Compound	Space group	Method	Result
PtGeSe4	C2/m, #12	r2SCAN+rVV10	Pt-projected ⟨ωph⟩ 151 cm⁻¹; Ge-projected ⟨ωph⟩ 172 cm⁻¹; Se-projected ⟨ωph⟩ 164 cm⁻¹
YRhF6	R-3, #148	DFT-r2SCAN	Y-projected ⟨ωph⟩ 188 cm⁻¹; Rh-projected ⟨ωph⟩ 261 cm⁻¹; F-projected ⟨ωph⟩ 303 cm⁻¹
LuCuO2	P6_3/mmc, #194	DFT-r2SCAN	Lu-projected ⟨ωph⟩ 128 cm⁻¹; Cu-projected ⟨ωph⟩ 159 cm⁻¹; O-projected ⟨ωph⟩ 450 cm⁻¹
LiAsF6·H2O	Imma, #74	DFT-r2SCAN	Li-projected ⟨ωph⟩ 321 cm⁻¹; H-projected ⟨ωph⟩ 1700 cm⁻¹; As-projected ⟨ωph⟩ 352 cm⁻¹; O-projected ⟨ωph⟩ 383 cm⁻¹; F-projected ⟨ωph⟩ 351 cm⁻¹
B2 ScAg	Pm-3m, #221	DFT-r2SCAN	Sc-projected ⟨ωph⟩ 172 cm⁻¹; Ag-projected ⟨ωph⟩ 77 cm⁻¹
RbEu2F8	C2/m	DFT-r2SCAN	Rb-projected ⟨ωph⟩ 82 cm⁻¹; Eu-projected ⟨ωph⟩ 146 cm⁻¹; F-projected ⟨ωph⟩ 252 cm⁻¹
Sc3GaO6	R-3, #148	DFT-r2SCAN	Sc-projected ⟨ωph⟩ 296 cm⁻¹; Ga-projected ⟨ωph⟩ 235 cm⁻¹; O-projected ⟨ωph⟩ 443 cm⁻¹
Tl2Nb6VCl18	R-3, #148	r2SCAN+U	Tl-projected ⟨ωph⟩ 30 cm⁻¹; Nb-projected ⟨ωph⟩ 213 cm⁻¹; V-projected ⟨ωph⟩ 172 cm⁻¹; Cl-projected ⟨ωph⟩ 199 cm⁻¹
AgCr2Te4	Fd-3m, #227	r2SCAN+rVV10	Ag-projected ⟨ωph⟩ 100 cm⁻¹; Cr-projected ⟨ωph⟩ 199 cm⁻¹; Te-projected ⟨ωph⟩ 111 cm⁻¹
Ba2H2Se	P-3m1, #164	r2SCAN+rVV10	Ba-projected ⟨ωph⟩ 87 cm⁻¹; H-projected ⟨ωph⟩ 680 cm⁻¹; Se-projected ⟨ωph⟩ 113 cm⁻¹
YAgS2	P3m1, #156	DFT-r2SCAN	Ag-projected ⟨ωph⟩ 64 cm⁻¹; Y-projected ⟨ωph⟩ 139 cm⁻¹; S-projected ⟨ωph⟩ 233 cm⁻¹
perovskite-type LaRh3B	-	DFT-r2SCAN	La-projected ⟨ωph⟩ 120 cm⁻¹; Rh-projected ⟨ωph⟩ 134 cm⁻¹; B-projected ⟨ωph⟩ 501 cm⁻¹
Ag2Mn2AlS6	C2/m	DFT-r2SCAN	Ag-projected ⟨ωph⟩ 68 cm⁻¹; Mn-projected ⟨ωph⟩ 199 cm⁻¹; Al-projected ⟨ωph⟩ 270 cm⁻¹; S-projected ⟨ωph⟩ 225 cm⁻¹
CuGaS2	Pmn2_1, #31	DFT-r2SCAN	Cu-projected ⟨ωph⟩ 117 cm⁻¹; Ga-projected ⟨ωph⟩ 170 cm⁻¹; S-projected ⟨ωph⟩ 275 cm⁻¹
Zr3O	P6322	DFT-r2SCAN	Zr-projected ⟨ωph⟩ 165 cm⁻¹; O-projected ⟨ωph⟩ 403 cm⁻¹
Bi2Nb3S6	P63/mcm	DFT-r2SCAN	Bi-projected ⟨ωph⟩ 64 cm⁻¹; Nb-projected ⟨ωph⟩ 206 cm⁻¹; S-projected ⟨ωph⟩ 296 cm⁻¹
Ag3AsO4	C2/c, #15	DFT-r2SCAN	Ag-projected ⟨ωph⟩ 94 cm⁻¹; As-projected ⟨ωph⟩ 307 cm⁻¹; O-projected ⟨ωph⟩ 423 cm⁻¹
Rb2RhF6	P-3m1, #164	DFT-r2SCAN	Rb-projected ⟨ωph⟩ 80 cm⁻¹; Rh-projected ⟨ωph⟩ 271 cm⁻¹; F-projected ⟨ωph⟩ 275 cm⁻¹
K3CrO4	Fmm2, #42	r2SCAN+U	K-projected ⟨ωph⟩ 132 cm⁻¹; Cr-projected ⟨ωph⟩ 381 cm⁻¹; O-projected ⟨ωph⟩ 384 cm⁻¹
BaCu2SiSeS3	P1, #1	DFT-r2SCAN	Ba-projected ⟨ωph⟩ 81 cm⁻¹; Cu-projected ⟨ωph⟩ 111 cm⁻¹; Si-projected ⟨ωph⟩ 378 cm⁻¹; Se-projected ⟨ωph⟩ 145 cm⁻¹; S-projected ⟨ωph⟩ 253 cm⁻¹
RbGa3(SeO3)2F6	P6_3mc, #186	DFT-r2SCAN	Rb-projected ⟨ωph⟩ 46 cm⁻¹; Ga-projected ⟨ωph⟩ 247 cm⁻¹; Se-projected ⟨ωph⟩ 273 cm⁻¹; O-projected ⟨ωph⟩ 460 cm⁻¹; F-projected ⟨ωph⟩ 308 cm⁻¹
TiCuGe	Pnma, #62	DFT-r2SCAN	Ti-projected ⟨ωph⟩ 210 cm⁻¹; Cu-projected ⟨ωph⟩ 168 cm⁻¹; Ge-projected ⟨ωph⟩ 195 cm⁻¹
SnSb4Se7	P-3m1	r2SCAN+rVV10	average phonon frequency 103 cm⁻¹; Debye temperature from the mean lattice vibrational frequency 197 K; widest gap in the phonon density of states 0 cm⁻¹; vibrational energy at 0 K 19.1 meV/atom; cV(298 K) 0.252 J/(g K)
Sr2SiTe2S2	P2_1/m, #11	r2SCAN+rVV10	Sr-projected ⟨ωph⟩ 98 cm⁻¹; Si-projected ⟨ωph⟩ 361 cm⁻¹; Te-projected ⟨ωph⟩ 88 cm⁻¹; S-projected ⟨ωph⟩ 237 cm⁻¹
Cd5Te4S	R3m, #160	r2SCAN+rVV10	Cd-projected ⟨ωph⟩ 96 cm⁻¹; Te-projected ⟨ωph⟩ 109 cm⁻¹; S-projected ⟨ωph⟩ 209 cm⁻¹
Eu3As2S8	R-3c, #167	r2SCAN+rVV10	Eu-projected ⟨ωph⟩ 79 cm⁻¹; As-projected ⟨ωph⟩ 218 cm⁻¹; S-projected ⟨ωph⟩ 214 cm⁻¹
MgHgSn2As4	I-4, #82	r2SCAN+rVV10	average phonon frequency 154 cm⁻¹; Debye temperature from the mean lattice vibrational frequency 295 K; widest gap in the phonon density of states 50 cm⁻¹; vibrational energy at 0 K 28.6 meV/atom; cV(298 K) 0.247 J/(g K)
CrSb2	Pnnm, #58	DFT-r2SCAN	Cr-projected ⟨ωph⟩ 205 cm⁻¹; Sb-projected ⟨ωph⟩ 117 cm⁻¹
Mg3HgS4	Pmn21	DFT-r2SCAN	Mg-projected ⟨ωph⟩ 257 cm⁻¹; Hg-projected ⟨ωph⟩ 57 cm⁻¹; S-projected ⟨ωph⟩ 237 cm⁻¹
K2CoO2	P2_1/c, #14	r2SCAN+U	K-projected ⟨ωph⟩ 131 cm⁻¹; Co-projected ⟨ωph⟩ 201 cm⁻¹; O-projected ⟨ωph⟩ 341 cm⁻¹
BaFe2(PO4)2	P1, #1	r2SCAN+U	Ba-projected ⟨ωph⟩ 84 cm⁻¹; Fe-projected ⟨ωph⟩ 199 cm⁻¹; P-projected ⟨ωph⟩ 636 cm⁻¹; O-projected ⟨ωph⟩ 497 cm⁻¹
Sr(OH)2	Pnma, #62	DFT-r2SCAN	Sr-projected ⟨ωph⟩ 137 cm⁻¹; O-projected ⟨ωph⟩ 328 cm⁻¹; H-projected ⟨ωph⟩ 1609 cm⁻¹